Calculated properties

PBEsol gives neutral interstitial Li ($\mathrm{Li_{i}}$) in antiperovskite lithium oxybromide in Pm$\bar{3}$m, No. 221 (supercell size: 40 atoms) (remark: doubtful) a total spin magnetic moment of the cell of 0.382 μB and a maximum atom-resolved spin moment of 0.003 μB.

revPBE predicts that the (001) face of Fe$_2$As (diiron arsenide) in P4/nmm, No. 129 (5.8 Å thick film) has a workfunction of 4.01 eV.

PBE predicts that Cd replacing Cu ($\mathrm{Cd_{Cu}}$) (site 1 of 2) in permingeatite (Cu$_3$SbSe$_4$) (8.33% Cd-doped) has a cell parameter a of 5.782 angstrom, a lattice constant c of 11.52 angstrom, an average nearest-neighbor distance at the 4-coordinate dopant site of 2.667 angstrom and a change in average atomic volume of 2.652 %.

PBEsol predicts that the ruthenium palladium silicide RuPdSi$_2$ in P2$_1$, No. 4 has a cell parameter a of 4.717 angstrom, a b-axis lattice constant of 4.709 angstrom, a lattice constant c of 4.727 angstrom, a theoretical density of 8.343 g/cm^3, a mean nearest-neighbour (NN) spacing of 2.451 angstrom and a conventional-cell β of 91.74 °.

HSE06@PBE gives AsSbSeTe2 in R3m (remark: doubtful: the step to a band edge, which was taken from another method's bands, may not hold here) a calculated E$_{gap}$ of 0.28 eV.

r2SCAN+rVV10 gives Al replacing Pb ($\mathrm{Al_{Pb}}$) in lead bismuth telluride Pb$_2$Bi$_2$Te$_5$ in P$\bar{3}$m1, No. 164 (on 1 of 8 sublattice sites) a substitution energy E$_{sub}$ of 0.35 eV.

BLYP predicts that Si replacing B ($\mathrm{Si_{B}}$) in AlBN$_2$ in Pmc2$_1$, No. 26 (on 1 of 16 sublattice sites) has a total spin magnetic moment of the cell of 1 μB and a maximum atom-resolved spin moment of 0.258 μB.

PBE gives the (10$\bar{1}$0) face of ordered Hf$_{0.5}$Ti$_{0.5}$C in R$\bar{3}$m, No. 166 (3.7 Å thick film) an electron affinity of 3.41 eV.

PBEsol gives the (100) surface of CoNi2Si6 in I4/mmm (3.8 Å film) a mean nearest-neighbour (NN) spacing of 2.284 angstrom, a slab thickness between the outermost nuclei of 2.055 angstrom and a shortest interatomic contact of 2.262 angstrom.

HSE06 gives the indium gallium arsenide In$_2$GaAs$_3$ in P3m1, No. 156 a calculated E$_{gap}$ of 0.18 eV.

PBEsol gives the (11$\bar{2}$0) face of ZrTi$_2$CN$_2$ in P3m1, No. 156 (4.6 Å thick film) an E$_{surf}$ of 3.20 J/m2.

PBEsol gives the (110) face of Ti-Rh-Co-Al compound TiRhCoAl in P4mm, No. 99 (8.5 Å thick film) a workfunction of 4.53 eV.

r2SCAN gives a neutral Cd-site vacancy ($\mathrm{V_{Cd}}$) in ordered Cd$_{0.5}$Mg$_{0.5}$S in P3m1, No. 156 (supercell size: 36 atoms) a total spin magnetic moment of the cell of 2 μB and a maximum atom-resolved spin moment of 0.267 μB.

PBE predicts that the (010) face of ordered GaAs$_{0.6}$Sb$_{0.4}$ in Cm, No. 8 (6.3 Å thick film) has an electron affinity of 4.59 eV.

PBEsol gives AlSnN2Br in I-4m2 a VRH shear modulus G of 62.55 GPa, an E$_{VRH}$ of 159.9 GPa, an elastic stiffness c11 of 182.3 GPa, an elastic stiffness c12 of 69.65 GPa and an elastic stiffness c13 of 85.57 GPa.

PBE predicts that a neutral Sn-site vacancy ($\mathrm{V_{Sn}}$) in ordered Sn$_{0.125}$Ge$_{0.625}$Si$_{0.25}$ in P3m1, No. 156 (supercell size: 32 atoms) has a N(E) within ~0.4 eV of E$_F$ of 0.234 states/eV per atom.